With optB86b-vdW, we obtain for orthorhombic titanium monosilicide [Cmmm] (-0.5% biaxial strain in the (010) plane) a mean density of states in a window of roughly ±0.2 eV centred on EF of 0.577 states/eV per atom, an average vF of 4.247 10⁵ m/s, a strain energy Es of 0.542 meV atom⁻¹ and a mean in-plane stress σ∥ (positive = tensile) of -0.900 GPa.
Calculations on trigonal Ge2PbTe3 [P-3m1] with PBE yield a heat of formation of -0.2 eV per atom.
Calculations on trigonal yttrium indium aluminum oxide YInAl2O6 [P-3m1] with PBEsol yield a stiffness matrix element C13 of 146.8 GPa, a stiffness matrix element C33 of 296.2 GPa, a stiffness matrix element C44 of 121.3 GPa, an isotropic Poisson ratio (VRH) of 0.299, a speed of sound (longitudinal, polycrystalline) of 7.693 km s⁻¹ and a polycrystalline transverse sound velocity of 4.117 km s⁻¹.
With PBE, we obtain for a nanosheet of Ga2In2SSe3 (+0.75% biaxial strain in its plane) a calculated energy gap of 1.7 eV.
Calculations on orthorhombic rubidium potassium aluminum fluoride RbKAl2F8 [Cmmm] with SevenNet-0 (machine-learned potential) yield a heat of formation of -3.3 eV per atom.
Calculations on ScTaO4 [P-4m2] (at 3 GPa) with HSE06 yield a calculated energy gap of 4.1 eV.
With HSE03, we obtain for trigonal gadolinium oxyselenide [P-3m1] a largest local magnetic moment (spin contribution) of 6.849 μ_B.
Calculations on gallium(III) arsenide with r²SCAN yield a conduction-band effective mass of 0.05 m₀. In experiments on it, the electron mass is 0.068 m_e (zincblende, 300 K).